[LAK] triclinic TiNbSi₄ (space group P1̄) (remark: doubtful: it includes the strain energy of another functional's geometry): ΔE_mix vs. Cmcm NbSi₂ and Cmcm TiSi₂ = 9.037 meV/atom
[HSE] cubic LiRh₂Mg (space group Fm3̄m): bulk modulus = 115 GPa
[GGA-PBEsol] Ga2AlPAs2 (space group P3m1): electron effective mass m* = 0.07 m0
[WC] tetragonal CrO (space group P4₂/mmc) (remark: not the ground state; without LO-TO splitting): highest-frequency Γ mode without LO–TO splitting = 638 1/cm
[r2SCAN+SOC] monoclinic AcAlTe₂ (space group P2₁/m): calculated band gap = 1.1 eV
[r²SCAN] rhombohedral YAgSSe (space group R3̄m): calculated minimum direct band gap = 2.061 eV
[rev-vdW-DF2] trigonal TaNbCSe₂ (space group P3m1): ΔH_f = -0.9 eV per atom
[PBEsol+SOC] tetragonal Be₂CdHgSe₄ (space group I4̄): wavenumber of the lowest-lying optical phonon at the Brillouin zone centre (negative if imaginary) = 46.15 1/cm
[GGA-PBEsol] rhombohedral CsYSTe (space group R3m) (remark: without LO-TO splitting): highest-frequency Γ mode without LO–TO splitting = 231 1/cm
[r²SCAN] monoclinic Ca₂ZnH₃O₃F₃ (space group Cm): electron effective mass m* = 0.54 m0
[WC] trigonal Na₂PbS₂ (space group P3̄m1): electron effective mass m* = 0.31 m0
[PET-OMat-S (machine-learned potential)] cubic Ca₂AuP (space group Fm3̄m) (remark: without LO-TO splitting): highest-frequency Γ mode without LO–TO splitting = 187 1/cm